DFT results

According to PBEsol, KYTi2O6 in Amm2 has a hole mass (harmonic mean over directions) of 1.299 m_e.